{"compound": "Ba3SnN", "space_group": "Pm-3m", "method": "r2SCAN+rVV10", "mean Bader charge (Ba) [e]": 1.20, "mean Bader charge (Sn) [e]": -1.88, "mean Bader charge (N) [e]": -1.74}
{"compound": "Ti4GaAl", "space_group": "P4/mmm", "method": "r2SCAN meta-GGA", "absorption of a small sphere in water (400 to 700 nm) [μm²/μm³]": 14, "absorption of a small sphere in water (700 to 1350 nm) [μm²/μm³]": 3.9}
{"compound": "Cs3LaO6Sb2", "space_group": "P-3m1", "method": "r2SCAN shifted to the HSE06 gap", "refractive index at long wavelengths": 1.88, "electronic permittivity": 3.53, "refractive index at 589 nm": 1.93, "birefringence at long wavelengths": 0.068, "birefringence at 589 nm": 0.083, "Abbe number": 22}
{"compound": "AuGe2Te2", "space_group": "C2/c", "method": "r2SCAN+rVV10", "mean Bader basin volume (Au) [Å³]": 24.4, "mean Bader basin volume (Ge) [Å³]": 19.3, "mean Bader basin volume (Te) [Å³]": 32.7}
{"compound": "CGa6Ta10", "space_group": "P-31m", "method": "r2SCAN meta-GGA", "interband ε2 (3 eV)": 16, "interband ε2 (5 eV)": 11}
{"compound": "Ca4Co7FeO24Sr4", "space_group": "Cm", "method": "HSE06 hybrid DFT", "computed gap of one spin [eV]": 1.68}
{"compound": "NbSbSi", "space_group": "P4/nmm", "method": "r2SCAN meta-GGA", "nearest neighbours (Si–Si) [Å]": 2.58, "nearest neighbours (Nb–Si) [Å]": 2.68, "nearest neighbours (Nb–Sb) [Å]": 2.84}
{"compound": "InMg2N", "space_group": "Cmcm", "method": "r2SCAN meta-GGA", "nearest neighbours (Mg–N) [Å]": 2.09, "nearest neighbours (In–In) [Å]": 2.87}
{"compound": "O6Pb4Ti", "space_group": "Cc", "method": "r2SCAN meta-GGA", "r2SCAN gap without the coupling [eV]": 2.78}
{"compound": "Ca2In3Sn4", "space_group": "C2/m", "system": "119Sn Mössbauer spectrum", "method": "r2SCAN meta-GGA", "mean isomer shift against CaSnO3 or SnO2 [mm/s]": 2.43}
{"compound": "Al2Cu2Hf2NiPd", "space_group": "P-4m2", "method": "r2SCAN meta-GGA", "elastic constant (C11) [GPa]": 236, "elastic constant (C12) [GPa]": 104, "elastic constant (C13) [GPa]": 141, "elastic constant (C33) [GPa]": 199, "elastic constant (C44) [GPa]": 63.7, "elastic constant (C66) [GPa]": 32.3}
{"compound": "C15H10BF2NO", "space_group": "P-1", "method": "r2SCAN+rVV10", "electrons per atom (filled shells, O 2p)": 4.6, "band centre from the valence band top (filled shells, O 2p) [eV]": -4.78, "electrons per atom (filled shells, N 2p)": 3.5, "band centre from the valence band top (filled shells, N 2p) [eV]": -6.19, "electrons per atom (filled shells, F 2p)": 5.5, "band centre from the valence band top (filled shells, F 2p) [eV]": -4.90}
{"compound": "Cl4NRe", "space_group": "I4", "method": "HSE06 hybrid DFT", "computed least direct gap [eV]": 2.09, "computed band gap with spin-orbit coupling [eV]": 1.87, "computed least direct gap with spin-orbit coupling [eV]": 2.04}
{"compound": "Rb3CuMg2Cl9", "space_group": "C2/m", "method": "r2SCAN+rVV10", "electron density of states mass [m_e]": 3.9, "effective density of conduction states at 300 K [per cm³]": 1.9e+20, "distance to the next conduction band of its spin [eV]": 3.63, "hole mass [m_e]": 2.9, "hole density of states mass [m_e]": 4.9, "effective density of valence states at 300 K [per cm³]": 2.8e+20}
{"compound": "Ta6Fe5Rh", "space_group": "Immm", "method": "r2SCAN meta-GGA", "resistivity times mean free path along worst axis [×10⁻¹⁶ Ω m²]": 12.7, "spin polarisation of current [%]": 41}
{"compound": "Ca6Bi3As", "space_group": "P21/c", "method": "r2SCAN+rVV10", "bulk modulus [GPa]": 34}
{"compound": "LaAgO3", "space_group": "Pbcm", "method": "r2SCAN meta-GGA", "distance to the next valence band [eV]": 0.00}
{"compound": "F12Na6Ru", "space_group": "P-1", "method": "r2SCAN meta-GGA", "distance to the next valence band of its spin [eV]": 0.09, "distance to the valence top of the other spin [eV]": 0.04}
{"compound": "CInMgSc2", "space_group": "P4/mmm", "method": "r2SCAN meta-GGA", "nearest neighbours (Mg–C) [Å]": 2.23, "nearest neighbours (Sc–C) [Å]": 2.27, "nearest neighbours (Sc–In) [Å]": 3.18}
{"compound": "beta-Nd", "method": "r2SCAN meta-GGA", "plasma frequency [eV]": 4.92, "rms Fermi velocity [×10⁵ m/s]": 4.88, "resistivity times mean free path [×10⁻¹⁶ Ω m²]": 10.7, "spin polarisation of current [%]": 21}
{"compound": "AuInTi2", "space_group": "P4/mmm", "method": "r2SCAN meta-GGA", "net magnetic moment [μB per atom]": 0.55}
{"compound": "Ca2GaMg3", "space_group": "R-3m", "method": "r2SCAN meta-GGA", "elastic constant (C11) [GPa]": 68.6, "elastic constant (C12) [GPa]": 20.4, "elastic constant (C13) [GPa]": 17.4, "elastic constant (C33) [GPa]": 76.0, "elastic constant (C44) [GPa]": 24.5, "elastic constant (C14) [GPa]": 7.1}
{"compound": "Se6Sn2Te", "space_group": "C2/m", "method": "r2SCAN+rVV10", "hole mass (along b) [m_e]": 0.39, "hole mass (at 15° from the normal to the ab plane) [m_e]": 0.43, "hole mass (at 15° from a) [m_e]": 1.7}
{"compound": "Na3Cr(AsO4)(CO3)", "space_group": "P21/m", "method": "r2SCAN+U", "mean Bader charge (Na) [e]": 0.89, "mean Bader charge (Cr) [e]": 1.50, "mean Bader charge (C) [e]": 2.34, "mean Bader charge (As) [e]": 2.79, "mean Bader charge (O) [e]": -1.33}
{"compound": "AlN2SSc4", "space_group": "P-6m2", "method": "r2SCAN meta-GGA", "remark": "metallic, and in good metals electrons carry most of the heat", "bulk over shear modulus": 1.36, "longitudinal sound speed [km/s]": 8.33, "transverse sound speed [km/s]": 5.07, "mean sound speed [km/s]": 5.60, "Debye temperature [K]": 672, "minimum lattice thermal conductivity [W/(m K)]": 1.7}
{"compound": "Hf8ORh2", "space_group": "C2/m", "method": "r2SCAN meta-GGA", "absorption of a small sphere in water (400 to 700 nm) [μm²/μm³]": 14, "absorption of a small sphere in water (700 to 1350 nm) [μm²/μm³]": 4.9}
{"compound": "LiMnNaO3", "space_group": "C2/m", "method": "r2SCAN+U", "distance to the next valence band of its spin [eV]": 0.00}
{"compound": "Zr5RuCu4", "space_group": "P4/mmm", "method": "r2SCAN meta-GGA", "states at the Fermi level per eV per atom of its element (Zr 4d)": 0.76, "states at the Fermi level per eV per atom of its element (Ru 4d)": 0.33, "states at the Fermi level per eV per atom of its element (Cu 3d)": 0.12}
{"compound": "PtCu4Au", "space_group": "Pmmm", "method": "r2SCAN meta-GGA", "absorption of a small sphere in water (400 to 700 nm) [μm²/μm³]": 21, "absorption of a small sphere in water (700 to 1350 nm) [μm²/μm³]": 4.1}
{"compound": "IrLa6Ru", "space_group": "R-3", "method": "r2SCAN meta-GGA", "unscreened plasma energy of free electrons [eV]": 2.42, "least unscreened plasma energy over polarisations [eV]": 2.37, "lowest plasmon [eV]": 10.23, "plasmonic quality −ε1/ε2 at 633 nm": 0.24, "sunlight absorbed by an opaque piece [%]": 42, "daylight through a 10 nm film [%]": 29}
{"compound": "Ca4Nb2O9", "space_group": "P1", "method": "r2SCAN meta-GGA", "mean Bader basin volume (Ca) [Å³]": 11.7, "mean Bader basin volume (Nb) [Å³]": 9.1, "mean Bader basin volume (O) [Å³]": 14.2}
{"compound": "Ag2SeSiTe2", "space_group": "Cmc21", "method": "r2SCAN+rVV10", "elastic constant (C44) [GPa]": 10.4, "elastic constant (C55) [GPa]": 14.0, "elastic constant (C66) [GPa]": 13.2}